Calculated properties

[HSE06] In3Mg in Pm-3m, no. 221: computed band-gap energy = 0.00 eV
[sX-LDA] elpasolite InNaCs2Br6: computed band-gap energy = 2.66 eV
[r2SCAN-L] Ti2NiAu in P4mm (remark: doubtful: it includes the strain energy of another functional's geometry): ΔHf = -0.34 eV atom⁻¹
[r²SCAN] W2TiN3 in Cm, no. 8: ΔHf = -0.90 eV atom⁻¹
[r²SCAN] CuIrBa2 in Amm2, no. 38: ΔHf = -0.13 eV atom⁻¹
[r²SCAN] AgLaBaS3 in Cmcm, no. 63: harmonic mean of the directional hole effective masses = 0.670 m₀
[PET-OMat-S (machine-learned potential)] PtIrLa in P-6m2, no. 187: C44 = 23.08 GPa, Poisson's ratio from the Hill-averaged bulk and shear moduli = 0.373, polycrystalline longitudinal sound velocity = 3.722 km s⁻¹, polycrystalline transverse sound velocity = 1.673 km s⁻¹, elastic Debye temperature θD = 198.2 K
[PET-MAD-S 1.6 (machine-learned potential)] InAuRa2O4 in P4/mmm, no. 123, +0.75% (110) biaxial strain (remark: without LO-TO splitting): highest Γ-point phonon frequency = 573 cm⁻¹
[r²SCAN] WCaSrBaO6 in F-43m, no. 216: mean atomic volume = 14.6 Å3/atom
[HSE06] Al4CdAs4Se in R3m, no. 160 (remark: doubtful: it includes the strain energy of another functional's geometry): ΔHf = -0.64 eV atom⁻¹
[HSE06] In2CuAgTe4 in I-42m, no. 121: computed band-gap energy = 0.71 eV
[GGA-PBEsol] GaRhIrTi in I-4m2, no. 119: C13 = 185.0 GPa, C33 = 345.0 GPa, C44 = 114.7 GPa, direction-averaged Drude plasma frequency = 4.867 eV, ωp (basal plane) = 1.977 eV, Drude ħω_p (c-axis component) = 7.952 eV